Within HSE06, aluminum replacing zinc (12-fold site) in YPd4Zn8 intermetallic in C2/m (site fraction 1/16) is found to have a DOS within ~0.4 eV of E_F of 0.356 states/eV per atom. Within PET-MAD-S 1.6 (machine-learned potential), a neutral platinum-on-germanium antisite defect in ordered Pt2Ge0.5Si0.5 in P4/mmm (24-atom supercell, referenced to the pure elements) is found to have an energy of formation of 2.45 eV. Within DD-RSH-CAM, Sn substituting for Si (next to 2 Ge and 2 Si) in Ge3Si5 in P-4m2 (1 in 20) is found to have a calculated largest gap near E_F of 0.874 eV and a calculated ε(lowest unoccupied) − ε(highest occupied) of 0.874 eV. the titanium nickel germanide Ti4NiGe3 in I4/mcm was studied in r²SCAN (remark: doubtful), where its formation energy equals -0.65 eV atom⁻¹. Experimentally, undoped Cd3PCl3 (phase not stated) has an optical gap of 2.7 eV (UV-visible absorption). Within PBEsol, As substituting for P in Cd3PCl3 in Pm (1 in 4) is found to have a calculated largest gap near E_F of 1.022 eV and a calculated ε(lowest unoccupied) − ε(highest occupied) of 1.022 eV. Within r²SCAN, Zn substituting for Si in Ti2Si in I4/mcm (1 in 8) is found to have a DOS within ~0.4 eV of E_F of 0.699 states/eV per atom. Silver replacing magnesium (site 2 of 2) in ordered Ba2.5Ca0.5Mg2 in P4/mmm (site fraction 1/16) was studied in BEEF-vdW, where its DOS within ~0.4 eV of E_F equals 1.111 states/eV per atom. Within HSE06, the lanthanum indium scandium oxide La5InSc2O12 in P1 is found to have a calculated band gap E_g of 4.94 eV. Be2SiCN4 in I-4 was studied in HSE06, where its hole effective mass (harmonic mean over directions) equals 0.632 mₑ and its formation energy referenced to the I-42d phases of BeCN2 and BeSiN2 equals 77.88 meV atom⁻¹. Within r²SCAN, aluminum replacing silicon (next to 1 Mo, 5 Si and 4 W) in hafnium tungsten molybdenum silicide HfW2MoSi8 in Fmmm (site fraction 1/16) is found to have a ΔE_sub of 0.14 eV. A (100) slab of tantalum niobium germanide Ta4NbGe3 in I4/mcm (10.1 Å thin film) was studied in HISS, where its DOS within ~0.2 eV of E_F equals 0.489 states/eV per atom. Within PBEsol, antimony replacing sulfur in a sheet of SnSSe (site fraction 1/12) (remark: doubtful) is found to have an electron affinity χ of 5.69 eV.